Calculated properties

With r2SCAN+D3(BJ), we obtain for a two-dimensional (2D) nanosheet of In2TeSe (R3m, #160) (1 layer thick) a cleavage energy of 0.2 J m⁻².
Calculations on cubic sodium bismuthide with GGA-PBEsol yield an E_f of -0.4 eV per atom. When Na3Bi (hexagonal, P63/mmc) is measured, the formation enthalpy is -45.5 kcal/mol, or -0.493 eV/atom (298 K).
With r2SCAN meta-GGA, we obtain for the point defect Cr_W in tungsten (Im-3m, #229) (1 in every 32 substituted) a DOS near E_F (about ±0.4 eV) of 0.425 states/eV per atom.
Calculations on orthorhombic zinc monoantimonide(0 1 0) (film 7.7 angstroms in thickness) with GGA-PBEsol yield a surface formation energy of 0.4 J m⁻².
Calculations on the point defect N_O (next to 2 Al and 2 In) in InAlO3 (R32, #155) (1 in every 24 substituted) with r2SCAN meta-GGA yield a net magnetic moment of the simulation cell (spin only) of 0.999 μB and a maximum local spin moment of 0.538 μB.
With RPBE, we obtain for a neutral Ge-on-Sn antisite in Sn2GeSiO8 (C2) (24-atom cell) a computed largest eigenvalue gap in the neighborhood of the Fermi level of 3.021 eV and a computed occupied-unoccupied gap of 3.021 eV.
Calculations on MgCd2Co3O6 (Cm, #8) with GGA-PBE yield an average volume per atom of 13 Å³/atom.
Calculations on rutile germania(1 0 0) (film 11.1 angstroms in thickness) with PBE0@PBE yield a valence band maximum below the vacuum level of 10.1 eV.